* MnRu3Ga4 (space group Im-3m): r2SCAN bulk modulus 190 GPa
* AlCHf2 (space group Cmcm, no. 63): r2SCAN bulk modulus 153 GPa
* Hf2PS2 (space group R-3m, no. 166): r2SCAN+rVV10 bulk modulus 53 GPa
* Ni5O8 (space group R-3m, no. 166): r2SCAN+U+rVV10 bulk modulus 136 GPa
* CdHf2Os (space group P4/nmm, no. 129): r2SCAN bulk modulus 126 GPa
* MgPtTe (space group F-43m, no. 216): r2SCAN+rVV10 bulk modulus 102 GPa
* Ni(NO3)2 (space group P-1): PBEsol bulk modulus 15 GPa
* N2NaO2Sc2Zr (space group R-3m, no. 166), NM calculation: r2SCAN bulk modulus 155 GPa